DFT results

Within ωB97M-V//r2SCAN+rVV10, the reaction O-H* + Hf(NMe2)4 → O-Hf(NMe2)3* + HNMe2 (Hf(NMe2)4 = tetrakis(dimethylamido)hafnium) at a full inhibitor layer of butylphosphonic acid (bound by BuPO3H2 + OH* → PC4H10O3* + H2O; 3.3 per nm²), less one molecule per cell, on non-crystalline HfO$_2$ with 6.7 surface OH groups per square nanometer (slab cell with a surface area of 1.19 nm²) (remark: not checked against measurements; one patch of a glass that a learned potential made; other bonds change too) is found to have a reaction energy from the separated reactants to the adsorbed products of -3.23 eV and a reaction energy including product desorption, relative to the separated reactants of -2.87 eV.

Within RPBE//rev-vdW-DF2, the surface reaction Mo(NH$_2$)I$_3$(ads) → Mo(NH)I$_3$(ads) + H(ads) on the Mo/N-terminated (001) plane of β-Mo$_2$N (remark: this method puts whole depositions too far uphill; the program warned about an electronic state; close to its periodic image, so may depend on the cell's size) is found to have a reaction energy with each species adsorbed separately of 0.01 eV.

CNC(CH3)NCHO* → CNC(CH3)NCO* + H* on Ir(111) was studied in optB88-vdW//rev-vdW-DF2 (remark: not checked against measurements), where its reaction energy with each species adsorbed separately equals -0.19 eV.

Within r2SCAN+rVV10//rev-vdW-DF2, the reaction CH3C(O)NC* → CH3CO* + CN* on Ru(0001) (remark: not checked against measurements) is found to have a reaction energy with each species adsorbed separately of 0.03 eV.

CH_ad → C$_{ad}$ + H_ad on the (211) surface of Rh was studied in r2SCAN+rVV10//rev-vdW-DF2 (remark: not checked against measurements; the slab's lower magnetic state isn't used), where its reaction energy with each species adsorbed separately equals -0.24 eV.

Within rev-vdW-DF2//r2SCAN+rVV10, the reaction C6H6 → C6H5* + H* (by C-H scission) on Mo (110), bare (slab cell with a surface area of 1.12 nm²) (remark: not checked against measurements) is found to have a reaction energy from the separated reactants to the adsorbed products of -2.51 eV.

Within r2SCAN+rVV10//rev-vdW-DF2, the reaction CCHCC* → CHC* + C2* on Si-terminated PtSi(011) (axes b < a < c) (remark: not checked against measurements) is found to have a reaction energy with each species adsorbed separately of 1.42 eV.

The reaction Ru(C6H6)(chd·H)* + H2 → RuH(C6H6)* + chd·H2 on amorphous Si3N4 with 4.3 NH2 and 4.3 NH per nm², carrying the product of N-H* + Ru(C6H6)(chd) → N-Ru(C6H6)(chd·H)* (slab cell with a surface area of 1.16 nm²) was studied in r2SCAN+rVV10 (remark: not checked against measurements; its edge-sharing tetrahedra may be unusually reactive; one patch of a glass that a learned potential made; other bonds change too; the precursor's own reaction is doubtful; the slab has a lower form), where its reaction energy from the separated reactants to the adsorbed products equals -0.47 eV, its reaction energy including product desorption, relative to the separated reactants equals 1.66 eV and its energy cost of desorbing the volatile by-product equals 2.12 eV.

CH$_3$C(O)O* → CH$_2$C(O)O* + H* on Cu(111) was studied in r2SCAN+rVV10//rev-vdW-DF2 (remark: not checked against measurements), where its reaction energy with each species adsorbed separately equals 0.90 eV.

The reaction O-[C2H5]* + MoCl5 → O-MoCl4* + [C2H5]Cl at a full inhibitor layer of iodoethane (bound by EtI + H* → C2H5* + HI; 4.5 per nm²) on non-crystalline Al$_2$O$_3$ with 7.2 surface OH groups per square nanometer (slab cell with a surface area of 1.11 nm²) was studied in rev-vdW-DF2//r2SCAN+rVV10 (remark: not checked against measurements; one patch of a glass that a learned potential made; the slab has a lower form), where its reaction energy from the separated reactants to the adsorbed products equals -0.62 eV and its reaction energy including product desorption, relative to the separated reactants equals -1.50 eV.

the reaction CNH* → CN* + H* on Si-terminated NbSi2(10-12) was studied in r2SCAN+rVV10//rev-vdW-DF2 (remark: not checked against measurements), where its reaction energy with each species adsorbed separately equals 0.27 eV.

the reaction tmeda* → CH3N(CH3)CH2CHN(CH3)CH3* + H* on Al/Ni-terminated NiAl(110) (tmeda: tetramethylethylenediamine) was studied in optB88-vdW//rev-vdW-DF2 (remark: not checked against measurements), where its reaction energy with each species adsorbed separately equals 0.34 eV.